Calculated properties

Compound, Case, Functional, E_HOMO of the slab (vs. vacuum level) [eV], "Lowest unoccupied state of the slab, referenced to the vacuum level [eV]"
"α-cristobalite SiO2(101) with 4.9 single silanols per nm², after replacing 1.2 OH per nm² by F", 1.63 nm² cell, r²SCAN+rVV10, -8.35, -1.64